Calculated properties

K2NaOBr (space group P4/mmm, #123) by r2SCAN meta-GGA -> shear modulus G 17 GPa, elastic modulus (E) 42 GPa
Rb2SnO2 (space group P212121) by r2SCAN meta-GGA -> shear modulus G 14 GPa, elastic modulus (E) 35 GPa
Li3ScCl6 (space group C2) by r2SCAN meta-GGA -> shear modulus G 14 GPa, elastic modulus (E) 34 GPa
Sr3NpO6 (space group R-3, #148) by r2SCAN meta-GGA -> shear modulus G 34 GPa, elastic modulus (E) 92 GPa